DFT results

| Crystal | Space group | System | Method | Remark | Result |
|---|---|---|---|---|---|
| hydrogenated amorphous silicon carbon nitride (SiCN:H) with 21 at.% H (model composition Si46N32C26H28) | - | one Xe atom, at the TS, bottleneck of one cell, d(center–nearest atom) = 2.21 Å in the unperturbed host, guest–host d_min = 2.54 Å for Xe···H | r²SCAN+rVV10 | the glass is a bond-switching model; bonds of the glass change; the gas only turns or shifts at the saddle | xenon partial charge from Bader analysis 0.03 e; displacement of the most displaced atom of the amorphous host 2.19 angstrom; energy cost of deforming the glass 3.52 eV; residual network strain energy once the penetrant is removed 1.41 eV |
| tetragonal CaZn2Al2 | I4/mmm | after r2SCAN structural relaxation | r²SCAN + Boltzmann transport with a constant mean free path | this method missed its lab check | apparent carrier conc. n_Hall at 295 K (from magnitude of avg. RH) 3.88 ×10²² cm⁻³; Hall mobility per nm of mean free path at 295 K 1.37 cm2/V·s |
| hexagonal indium mononitride | - | H-for-N substitution, q = +2, defect density 1×10²⁰ cm⁻³, without phonon-carrier scattering | PBEsol (partly with r²SCAN force constants) + T-matrix and Boltzmann transport | the same calculation in r2SCAN missed its lab check on dopants that give free carriers; the defect's scattering is probably a little low; the host's gap nearly or wholly closes in this functional; rough, as an atom is too loosely held to be harmonic | mode-averaged phonon-defect scattering rate at 0.5 THz with only the interatomic force constants (IFCs) perturbed 0.043 ns⁻¹; mode-averaged phonon-defect scattering rate at 1 THz with only the interatomic force constants (IFCs) perturbed 2.1 ns⁻¹; mode-averaged phonon-defect scattering rate at 1.5 THz with only the interatomic force constants (IFCs) perturbed 170 ns⁻¹; mode-averaged phonon-defect scattering rate at 2 THz with only the interatomic force constants (IFCs) perturbed 37 ns⁻¹; mode-averaged phonon-defect scattering rate at 3 THz with only the interatomic force constants (IFCs) perturbed 59 ns⁻¹; mode-averaged phonon-defect scattering rate at 4 THz with only the interatomic force constants (IFCs) perturbed 72 ns⁻¹ |
| amorphous In-Ga-Zn-O (In:Ga:Zn = 2:1:2) | - | O atom (bonded to 3 In and 1 Zn; 2.61 Å from the defect) at interstitial H (charge -1; as H on metal; nearest metals Zn at 1.7 Å, Zn at 1.7 Å, In at 2.7 Å, In at 3.2 Å and Zn at 3.4 Å) | LAK on r²SCAN geometries | such values missed their lab check; a learned potential made the glass; usually not the lowest form at this charge | ¹⁷O quadrupole coupling constant (C_Q) -2.21 MHz |
| wurtzite gallium mononitride | - | interstitial N, total spin moment of 1 μB in the 0 charge state and 0 μB in the -1 charge state | HSE06 hybrid DFT | such values missed their lab check | relaxation energy in charge state 0, from the equilibrium geometry of charge state -1 0.72 eV; Huang–Rhys S of the final charge state 0 after a vertical transition at the geometry of charge state -1 13; ħΩ (charge 0, 0/-1 configuration coordinate) 49 meV; relaxation energy in charge state -1, from the equilibrium geometry of charge state 0 0.72 eV; Huang–Rhys S of the final charge state -1 after a vertical transition at the geometry of charge state 0 14; ħΩ (charge -1, 0/-1 configuration coordinate) 48 meV |
| F-43m phase of InAs with Sn-for-In substitution at 6.25% of the In positions (doping level 1.1×10²¹ cm⁻³) | - | periodic impurity array (q = 0), undoped r2SCAN+rVV10 latt. params., w/o SOC | TASK on r²SCAN geometries | not checked against measurements | ΔEV on doping (host-core aligned) -0.068 eV; Bloch character retained by the valence band edge 99 %; projection of the VBM state onto Sn 1.0 %; CBM energy of the doped crystal relative to the pristine CBM, after alignment at the host cores -0.202 eV; fraction of spectral weight preserved at the conduction band edge 95 %; Sn contribution to the conduction band minimum 5.4 % |
| polar orthorhombic (Pca21) Hf0.5Zr0.5O2 with Ti on 6.25% of the cation sites | - | (111) film, +2% biaxial strain, Hf15Zr15Ti2O64 SQS cell, homogeneous polarization switching with polar and spacer layers interchanged | r²SCAN+rVV10 | another path to the same state is lower | V/N_cation at the transition state 35.46 Å^3; calculated band gap Eg (at the transition state) 3.80 eV |
| amorphous In-Ga-Zn oxide (In:Ga:Zn = 4:2:3) | - | Zn atom (bonded to 5 O; to 4 O without the defect; 3.58 Å from the defect) at an O vacancy holding one H (charge +1; as H on metal; the missing O was bonded to 2 In and 1 Ga; nearest metals Ga at 1.6 Å, In at 2.1 Å, In at 2.9 Å, In at 3.1 Å and Ga at 3.2 Å) | r2SCAN meta-GGA | not checked against measurements; a learned potential made the glass; without the cell's charged background, about 0.2 eV higher per unit of positive charge; with the core hole its sign may differ | initial-state zinc 1s core-electron binding energy minus its mean value in the film without defects -0.42 eV; initial-state chemical shift of the Zn 1s XPS binding energy from the same atom's defect-free value -0.25 eV |
| RuAl (CsCl prototype), Σ3 (111)[1-10] symmetric tilt grain boundary, Ti on Al site | - | Al-site substitution at the loosest site, GB area per solute 0.62 nm² | r2SCAN meta-GGA | not checked against measurements | segregation energy from substitutional solution in the RuAl bulk (negative when the solute is bound) 0.47 eV |
| Si(100)-(2×1), with one H on each dimer atom | - | O atom (in C11H21O2; bonded to H and C; donating an H bond to O) of reacted 2,2,6,6-tetramethyl-3,5-heptanedione (enol) (turned into C11H21O2 (with H from the slab, on Si)), coverage 0.42 per nm² | r²SCAN ΔSCF on r²SCAN+rVV10 geometries | its lab check passed, but had no case like this; other products may be lower | EB(O 1s) (adsorbate-free surface E_vac = 0, calibrated to one experimental line) 537.26 eV |
| amorphous In-Ga-Zn-O (In:Ga:Zn = 5:1:3) | - | 10 O atoms (those within 4 Å of the defect) at interstitial H (charge -1; as H on metal; nearest metals Zn at 1.7 Å, In at 1.8 Å, Zn at 2.6 Å, Zn at 3.1 Å and Ga at 3.2 Å) | r2SCAN meta-GGA | not checked against measurements; a learned potential made the glass; usually not the lowest form at this charge; without the cell's charged background, about 0.2 eV higher per unit of positive charge | average initial-state O 1s core-level binding energy shift relative to the same atoms in the defect-free structure -0.10 eV |
| cubic elemental tantalum (Ta) | Im-3m | one-dimensional strain normal to (110), laterally clamped | RPBE | past the first instability in r2SCAN | true tensile stress at 27% strain 32.2 GPa; true tensile stress at 30% strain 32.6 GPa; true tensile stress at 33% strain 32.6 GPa; true tensile stress at 36% strain 32.3 GPa; true tensile stress at 39% strain 31.6 GPa |